DFT results

[HSE] indium aluminum arsenide InAl3As4 [P-43m, No. 215], Ta_{i} defect, chemically ordered alloy (remark: a lower state may be missing; this method missed its lab check on levels): photoluminescence linewidth at 300 K for recombination of a valence-band hole with the defect in charge state +1 = 0.24 eV
[r²SCAN] β-silicon nitride [P63/m, No. 176], (Mg_{Si} + Si_{N}) complex, charge +1, on the N site with 3 Si at 1.73 Å, atom: Mg with 4 N at 2.05 to 2.52 Å and 2 Si at 2.50 to 2.51 Å, part of the defect: Mg Bader charge q (ground state) = 1.60 e
[RPBE//r2SCAN+rVV10] clean GeO2(110) (rutile), reaction Ge(acac)* + Hacac(g) → Ge(acac)2* + H* (on O) at a top Ge atom (originally bonded to 5 O), surface unit cell of 1.43 nm² (remark: not checked against measurements; a state may be metastable; sensitive to the slab's thickness): reaction energy of the ligand's uptake = 1.18 eV
[r2SCAN-D4//ωB97X-D3(BJ)] gaseous Ni(CO), name: carbonylnickel: adiabatic electron affinity = 0.85 eV